DFT results

Within DFT (r2SCAN), a random bcc Mo0.75Nb0.25 alloy is found to have a lattice parameter (a) of 3.185 Å, a mean d(Mo-Mo) of 2.748 Å, an average Mo-Nb bond length of 2.767 Å and a mean d(Nb-Nb) of 2.803 Å.
Pca2₁ Hf₀.₅Zr₀.₅O₂ with 6.25% Gd on cation sites, compensated by vacancies on 1.56% of O sites ((111) film with εxx = εyy = +3% in the film plane, one Hf₁₅Zr₁₅Gd₂O₆₃ SQS supercell, homogeneous reversal via space group Pbcm, O atoms traversing the cation planes) was studied in DFT (r2SCAN) (remark: not checked against measurements), where its ΔEsw (switching barrier) equals 177.3 meV per formula unit, its relative energy of the reversed state (initial state = 0, dopants not redistributed) equals -4.5 meV per formula unit and its ½ΔP on switching, c-axis component equals 76.5 μC cm⁻².
Within r²SCAN ΔSCF on r²SCAN+rVV10 geometries, a C atom (in C4H10OSi; bonded to 2 H, C and Si) of the adsorbed product of the step O-H* + O-Si(nPr)(OMe)2* → (O)2Si(nPr)(OMe)* + MeOH (earlier: Si(nPr)(OMe)3 binds at O-H and loses OMe as MeOH) on a-SiO₂ (4.1 OH/nm²) (at a coverage of 0.69/nm²) (remark: not checked against measurements; one small patch, and a learned potential made the glass; the surface is metastable, as it has a lower form; the product may have lower forms) is found to have a core-level C 1s binding-energy shift (relative to C bonded to 2 H, C and Si in gaseous Si(nPr)(OMe)3) of 0.44 eV, an initial-state part of the C 1s shift (relative to C bonded to 2 H, C and Si in gaseous Si(nPr)(OMe)3) of 1.00 eV and a final-state (screening) part of the C 1s shift (relative to C bonded to 2 H, C and Si in gaseous Si(nPr)(OMe)3) of -0.56 eV.
An O atom (bonded to 2 In, 1 Ga and 1 Zn; 3.40 Å from the defect) at an O vacancy holding one H (charge -1; as H on metal; the missing O was bonded to 2 In and 1 Zn; nearest metals Zn at 1.8 Å, In at 2.1 Å, In at 2.3 Å, In at 3.3 Å and In at 3.4 Å) in amorphous In-Ga-Zn oxide (In:Ga:Zn = 2:1:3) was studied in LAK on r²SCAN geometries (remark: such values missed their lab check; a learned potential made the glass; metals trap two of the electrons, and in HSE06 such forms are almost never as stable as charge +1; includes a lasting rearrangement of the glass), where its ¹⁷O quadrupole coupling constant (C_Q) equals 3.83 MHz.
Within ωB97X-D3(BJ), the pre-reaction adduct for gas-phase formation of SiCl₂(OH)(CH₂CH₂CH₃) and SiCl(OSiH₃)₃ from SiCl₃(CH₂CH₂CH₃) and Si(OH)(OSiH₃)₃ (singlet; second reactant: a molecular model of a lone silanol; surface modeled: silica) is found to have a separation of the silicon and chlorine atoms between which the reaction forms a bond of 3.77 Å and a Mayer bond order for the silicon–chlorine bond established in the course of the reaction of 0.00.
The vacancy–vacancy complex (v_O–v_In) in bixbyite In₂O₃ (space group Ia3̄) (charge 0, spin 1/2, on the In site with 6 O at a mean 2.19 Å, about C1 symmetry, nucleus: In with 6 O at 2.13 to 2.24 Å, 4.74 Å from the atom with the most spin) was studied in hybrid DFT (HSE06) (remark: this charge is never the stable one; the isotropic part lacks core polarization), where its indium-115 isotropic HFC constant equals -25.0 MHz and its axial hyperfine parameter b for indium-115 (with A∥ = a + 2b) equals 1.61 MHz.
Within CCSD(T)//ωB97X-D3(BJ), the gas-phase dissociative ionization e⁻ + SnMe(SiH3) → SnMe⁺ + SiH3 + 2 e⁻ (remark: not checked against measurements) is found to have a thermochemical onset at 0 K of 8.95 eV.
Within CCSD(T)//ωB97X-D3(BJ), the gas-phase dissociation SeH(OEt) → Se(OEt) + H (remark: not checked against measurements) is found to have a dissociation energy at 0 K of 2.98 eV.
Within scalar-relativistic CCSD(T), a pair of neutral Na and Rb atoms in vacuum (lowest-energy state found, zero impact parameter, as a function of c.m. collision energy) (remark: not checked against measurements) is found to have an internuclear separation at closest approach for E = 1000 eV of 0.4728 Å and an internuclear separation at closest approach for E = 3000 eV of 0.3087 Å.
gaseous Nb(NtBu)H2 (name: (tert-butylimido)dihydridoniobium) was studied in binary-encounter-Bethe (BEB) theory on Hartree-Fock orbitals with an ωB97M-V threshold (remark: not checked against measurements; Hartree-Fock's electronic state may differ from DFT's), where its total electron impact ionisation cross-section at 8 eV equals 0.111 Å², its total electron impact ionisation cross-section at 10 eV equals 0.399 Å², its total electron impact ionisation cross-section at 12 eV equals 1.15 Å², its total electron impact ionisation cross-section at 15 eV equals 3.21 Å², its total electron impact ionisation cross-section at 20 eV equals 7.45 Å² and its total electron impact ionisation cross-section at 30 eV equals 13.2 Å².
a 4-layer stack of InSe in AbbA BccB AbbA BaaB stacking (sites lettered from the bottom, anions in capitals) was studied in optB86b-vdW (remark: not checked against measurements), where its valence-band maximum (VBM) vs. vacuum above the slab equals -5.610 eV and its conduction band minimum relative to the top vacuum level equals -4.933 eV.
The reaction O(surface) + F2(g) → 2 F(surface) + 1/2 O2(g) on rearranged fluorinated wurtzite ZnO(101̄0) with surface F, after 1.5 O/nm² are each replaced by 2 F (periodic surface cell, 1.34 nm² in area) was studied in rev-vdW-DF2//r²SCAN+rVV10 (remark: not checked against measurements; a rebuilt layer, which a real surface needn't reach), where its ΔEr averaged over coverage from 0 to this value equals -4.28 eV.
Pt3Tl2 (space group P63/mmc) (r2SCAN structure) was studied in r²SCAN + SOC + Boltzmann transport with a constant relaxation time (remark: the same calculation in r2SCAN missed its lab check on Hall coefficients for a constant mean free path; the mean Hall coefficient's sign depends on the scattering that is assumed), where its ordinary low-field Hall coefficient RH for B ∥ a at 295 K (negative for electrons) equals -56.2 ×10⁻¹⁰ m³/C, its normal Hall coefficient at 295 K in a weak magnetic field parallel to c (negative for n-type conduction) equals 28.3 ×10⁻¹⁰ m³/C and its low-field ordinary Hall constant at 295 K, averaged over field directions (positive if hole-like) equals -28.0 ×10⁻¹⁰ m³/C.
Within rev-vdW-DF2, the elementary step SiHF₃* + * → SiF₃* + H* on Mo(111) (remark: not checked against measurements) is found to have a reaction energy at infinite separation of the adsorbed species of -1.92 eV.
dissociative electron ionisation of an isolated NbCl₃ molecule giving neutral NbCl₂, Cl⁺ and 2 outgoing electrons was studied in PBE0-D3(BJ)//ωB97X-D3(BJ) (remark: not checked against measurements), where its thermochemical onset at 0 K equals 17.27 eV.
An O atom (neighbours Ga at 1.84 Å (which has 3 O), Ga at 1.92 Å (4 O), In at 2.26 Å (6 O); 2.2 Å from the defect) at an O vacancy (charge +1; the missing O was bonded to 1 In and 2 Ga; nearest metals Ga at 1.7 Å, In at 2.1 Å, Ga at 2.1 Å, Ga at 3.2 Å and In at 3.2 Å) in a-In-Ga-O (cation ratio In:Ga = 3:1) was studied in LAK on r²SCAN geometries (remark: not checked against measurements; a learned potential made the glass; this form is never the stable one in HSE06), where its isotropic component of the ¹⁷O hyperfine tensor equals -52.7 MHz, its principal value of A(¹⁷O) with the smallest magnitude equals -39.9 MHz, its principal ¹⁷O hyperfine coupling constant of intermediate magnitude equals -40.5 MHz and its largest-magnitude ¹⁷O A-tensor principal component equals -77.7 MHz.
Within DFT (r2SCAN), Al substituting for Cu at the coincidence interface of Al-terminated θ-CuAl2(001) with O-terminated α-quartz SiO2(0001) (antisite coverage of 1 per 1.08 nm², lattice matching 3:5 (surface cells), θ = 15°, ε(SiO₂) = 3.5%, -0.4%) (remark: not checked against measurements; an idealized interface, with no sites tried inside the SiO2; the partner has distorted) is found to have a ΔE_seg for the lowest-energy segregation site, bulk CuAl₂ substitutional reference (negative = attractive) of -0.23 eV.
Within PBEsol on r²SCAN+rVV10 geometries, TiO₂ in the rutile structure with Ti partially replaced by Sc and Mo (2 and 1, respectively, in 8 formula units) (stress-free orthorhombic cell (Imm2), most stable ordering examined, axes of the rutile prototype with a ≤ b) (remark: this method missed its lab check) is found to have a high-frequency dielectric constant along a of 6.00, a b-axis optical permittivity of 6.00 and an electronic (ion-clamped) permittivity along c of 6.72.
Within HSE06-D3(BJ)//r²SCAN+rVV10 with a CCSD(T) cluster correction, the etch step (*Si)3SiBr + H2O(g) → (*Si)2SiBr(OH) + *SiH (H2O breaking the Si-Si back bond) on Si(111) with a monolayer of Br (one on each outermost Si atom) (simulation box with 1.15 nm² in-plane area) (remark: not checked against measurements) is found to have an adsorption energy ΔE_ads of the unreacted species (more negative = more strongly bound) of -0.06 eV and an energy of reaction (infinitely separated reactants to product) of 0.83 eV.
A substitutional gadolinium impurity at the silicon site in zinc blende GeSi (each chemical potential set to the energy per atom of the pure element) was studied in rev-vdW-DF2 with HSE06 band edges (remark: not converged with the cell's size; the guest's 4f shell is frozen; not checked against measurements), where its defect formation energy at mid-gap equals 1.50 eV and its favoured charge state with the Fermi energy at the middle of the band gap equals -1 e.
Mo(NH₂)F₆* dissociation to Mo(NH₂)F₅* and F* on the Mo/N termination of β-Mo₂N(001) was studied in harmonic transition-state theory on r²SCAN+rVV10//rev-vdW-DF2 (remark: the same calculation in rev-vdW-DF2 missed its lab check on barriers; may include the slab's own magnetism; the program warned about an electronic state), where its base-10 logarithm of the forward reaction rate constant in s⁻¹ at 200 °C equals 12.1, its base-10 logarithm of the forward reaction rate constant in s⁻¹ at 300 °C equals 12.4, its base-10 logarithm of the forward reaction rate constant in s⁻¹ at 400 °C equals 12.5 and its 300 °C reverse rate constant per site at unit coverages, log10(k/s⁻¹) equals 2.2.
the reactant complex of the gas-phase reaction Ru(EtCp)(dmpd) + C6H5OH → Ru(OC6H5)(EtCp) + Hdmpd (singlet; second reactant: a molecular model of a phenolic hydroxyl; surface modeled: an oxidised carbon mask, or a resist; Hdmpd: 2,4-dimethyl-1,3-pentadiene, dmpd: 2,4-dimethylpentadienyl) was studied in ωB97X-D3(BJ), where its separation of the hydrogen and carbon atoms between which the reaction forms a bond equals 2.41 Å and its Mayer bond order for the hydrogen–carbon bond established in the course of the reaction equals 0.03.
TiO₂ (anatase, 8 f.u. cell, 1 Te in place of Ti) (stress-free, space group Cm, the ideal anatase cell's axes a ≤ b, single domain at 0 K and fixed strain) was studied in r²SCAN+rVV10 with PBEsol's Born charges and ε∞ (remark: this method missed its lab check; functionals disagree on whether it's polar; the cell is polar, so this may be a frozen ferroelectric's response), where its a-axis relative permittivity between −1 and +1 MV/cm equals 64.3, its induced polarization P_ind (1 MV/cm, E ∥ a) equals 5.60 μC cm⁻² and its energy stored per unit volume at 1 MV/cm in the a direction equals 2.77 J/cm³.
An O atom (bonded to 3 In and 1 Ga; 3.27 Å from the defect) at interstitial H (charge -1; as a hydroxyl; nearest metals Ga at 2.4 Å, Ga at 2.4 Å, In at 2.6 Å, In at 2.7 Å and In at 2.9 Å) in amorphous InGaZnO4 (cooled at 3 K/ps) was studied in HSE06 on r²SCAN geometries (remark: such values missed their lab check; a learned potential made the glass; metals trap two of the electrons, and in HSE06 such forms are almost never as stable as charge +1), where its ¹⁷O quadrupole coupling constant (C_Q) equals 1.50 MHz.